Simulation summary

Compound & Symmetry & Case & Method & Remark & Result \\
\hline
Co3IrNb2 & R-3m & - & GGA-PBEsol & - & V/N 13.1 Å3/atom \\
BiAlO3 & C2/m & -1% biaxial strain in the (001) plane & SevenNet-0 (machine-learned potential) & - & total energy per atom referenced to zero strain 1.067 meV atom⁻¹; average in-plane stress (σ_xx + σ_yy)/2 (tensile > 0) -1.350 GPa \\
delafossite silver indium oxide & R-3m & - & PBEsol on HSE06 bands with spin–orbit coupling & - & mobility of holes parallel to the basal plane at T = 300 K 17.27 cm²/Vs; hole mobility μ_h along [001] at 300 K 13.37 cm²/Vs; μ_p (∥ stress, 300 K) 17.27 cm²/Vs; μ_p (⊥ stress, avg., 300 K) 15.32 cm²/Vs \\
Ir2YMgGe2 & P-3m1 & - & SevenNet-0 (machine-learned potential) & - & incompressibility 129 GPa \\
Cs2Ti2O5 & C2/m & - & GGA-PBEsol & doubtful & CBM effective mass 3.10 m0 \\
PtVSi & P63/mmc & - & GGA-PBEsol & - & V/N 13.5 Å3/atom \\
SrCa3Te2S2 & Cmmm & - & WC & - & harmonic average of the effective mass of holes over crystal directions 0.373 m0 \\
AlGaYLa & Amm2 & - & GGA-PBEsol & - & N(E) within ~0.2 eV of E_F 0.899 states/eV per atom; avg. Fermi velocity v_F 2.299 10⁵ m/s; G_VRH 27.71 GPa; isotropic Young's modulus in the Voigt–Reuss–Hill (VRH) scheme 71.45 GPa; ħω_p (directional average) 2.385 eV; direction-averaged ρλ 24.87 10⁻¹⁶ Ω m² \\
MoW2Ta & F-43m & - & vdW-DF & - & V/N 16.9 Å3/atom \\
Hg3S2Se & Pmn21 & - & HSE06 hybrid DFT & doubtful: the cells may be in different spin or electronic states, so their differences needn't come from the stated change & theoretical bandgap 0.00 eV \\
NiRuSc2 & P4/mmm & at 20 GPa & r2SCAN meta-GGA & - & relative volume variation -11.19 % \\
Pb2La2S3OCl2 & Pm & - & r2SCAN meta-GGA & - & V/N 30.6 Å3/atom \\
CdAg2GeSe2Te2 & C2 & - & r2SCAN meta-GGA & - & smallest first-neighbour distance of tellurium 2.616 Å; longest Te bond length in the first coordination shell 2.857 Å \\
ZnCoBa2N & P4/mmm & - & r2SCAN meta-GGA & - & frequency of the lowest Γ-point optical mode (negative values denote imaginary frequencies) 42.00 cm⁻¹ \\
Mg2BaN2 & P-3m1 & at 6 GPa & MS-B86bl & - & V/N 15.1 Å3/atom \\
TiSi3C4 & Pmm2 & - & r2SCAN meta-GGA & - & theoretical bandgap 1.59 eV \\